| Formula | Case | Functional | Work function Φ [eV] |
|---|---|---|---|
| TiNb | film, in (110) orientation,, thickness ~10 Å, Ta replacing the outermost Nb atoms | DFT-HSE06 | 5.10 |